DFT results

Formula & Symmetry & System & Functional & Remark & Result \\
\hline
Ga5AlAs4Sb2 & P1 & neutral As vacancy (site 2 of 4), 24-atom cell, from the pure elements & r2SCAN meta-GGA & - & defect formation energy 2.85 eV \\
Cu2NiSn & Pmmn & (100) surface, 8.6 Å film & DFT (PBEsol) & - & mean nearest-neighbor separation 2.553 Å; separation of the film's two opposite outermost atomic planes 6.868 Å; smallest interatomic separation 2.527 Å \\
TiSnS4 & C2/m & - & r2SCAN+rVV10 & - & electronic density of states near the Fermi level (within about 0.2 eV) 0.111 states/eV per atom \\
InBF₄ & Pnma & neutral fluorine vacancy (site 2 of 3), 24-atom cell, from the pure elements & revTPSS & doubtful: it includes the strain energy of another functional's geometry & defect formation energy 5.74 eV \\